IrPtCu6 [P4/mmm, no. 123] was studied in AM05, where its density of states N(E) averaged over approximately EF ± 0.2 eV equals 0.675 states/eV per atom.
Within PBEsol, K3Sb [P63/mmc, no. 194] is found to have a mass per unit volume of 2.377 g/cc, an average nearest-neighbor distance of 3.505 Å, a unit-cell parameter a of 6.012 Å, a lattice constant c of 10.67 Å and an average K-site bond length (first coordination sphere) of 3.817 Å. Measurements on K3Sb (P63/mmc) find a density of 2.35 g/cm³ (hexagonal, calculated from crystal structure) and a = 6.025, c = 10.693 Å (Na3As type).
Within SCAN+rVV10, Hf2NbAl [P4/mmm] is found to have a ΔHf of -0.2 eV per atom.
Within PBEsol+D3, GaAl2As3 [P3m1, no. 156] (+1.6% biaxial strain in the (11-20) plane) is found to have a mean atomic volume of 23 Å³ per atom.
GaAl3N2As2 [P3m1, no. 156] (on the lattice of GaAl3N2P2) was studied in r²SCAN, where its lowest zone-center optical phonon frequency (negative if imaginary) equals 50.31 cm-1.
Se [C2/m] was studied in LC-ωPBE, where its calculated band gap Eg equals 4.8 eV. Experiment gives Se (grey (trigonal), P3121) a band gap of 1.8 eV.
ordered GaSe0.5S0.5 [R3m, no. 160] was studied in LDA, where its mean atomic volume equals 22 Å³ per atom.
Within r²SCAN+rVV10, Ta2WMoN4 [Pmm2] (remark: doubtful: it includes the strain energy of another functional's geometry) is found to have a ΔHf of -0.9 eV per atom.
Within r²SCANh, AgBr3 [R-3m] is found to have a mean atomic volume of 32 Å³ per atom.
Within PBEsol, PbSnSSe [R-3m] (-2% biaxial strain in the (0001) plane) is found to have a mean atomic volume of 25 Å³ per atom.
K2ScSbTe3S [Pm, no. 6] (-2.4% uniaxial strain along [001]) was studied in r²SCAN, where its unit-cell parameter a equals 7.652 Å, its b equals 4.246 Å, its lattice constant c equals 8.125 Å, its mass per unit volume equals 4.323 g/cc, its average nearest-neighbor distance equals 2.934 Å and its minimum first-shell coordination distance d_min of Sb equals 2.893 Å.
Within MN15, ZnBiI [Cmcm, no. 63] is found to have a calculated minimum direct band gap of 1.368 eV.
Within PBEsol, CaAg2Au3 [R3m] is found to have a vL (polycrystal) of 3.577 km/s, a polycrystalline shear wave velocity of 1.705 km/s and a θD from elastic constants of 213.1 K.
Within HSE06, Cd3Zn3SeTe5 [P3m1, no. 156] is found to have a mean atomic volume of 31 Å³ per atom.
CsBr [P63/mmc, no. 194] (started as wurtzite) was studied in SCAN+rVV10, where its calculated minimum direct band gap equals 4.508 eV. In experiments on CsBr (CsCl type, Pm-3m), the band gap is 7.3 eV (mostly low-temperature values).
Within DD-RSH-CAM, moissanite-6H (SiC) is found to have a calculated minimum direct band gap of 4.413 eV. Measurements on SiC (cubic, F-43m) find a smallest direct gap of 6.0 eV (300 K).